First-principles data

Crystal; Symmetry; Case; Method; Result
Mg₂Ge₂PBi₃; C2, no. 5; +6.75% shear strain between [001] and [010]; M11; calculated smallest direct gap 3.780 eV
2H-CuAlO2; P63/mmc; -2% biaxial strain in the (11-20) plane; HSE06; calculated smallest direct gap 3.916 eV
SnBaTeO₆; P-6c2, no. 188; -; vdW-DF2; calculated smallest direct gap 2.238 eV
Ga2Al3As2Sb3; R3m; at 1.5 GPa; HSE06; calculated smallest direct gap 1.145 eV
ZrGe₂C₃; Imm2, no. 44; -; PBEsol; calculated smallest direct gap 0.788 eV
Li₂CaSrP₂; P-3m1, no. 164; -; LDA; calculated smallest direct gap 1.349 eV
KSeO₂F; P2₁/m, no. 11; +1.6% uniaxial strain along [100], other dimensions held; HSE06; "calculated smallest direct gap 5.237 eV; energy relative to the unstrained cell 0.588 meV/atom; uniaxial stress, positive in tension 0.575 GPa"
K4CdAs2; R-3m; -; WC; calculated smallest direct gap 0.809 eV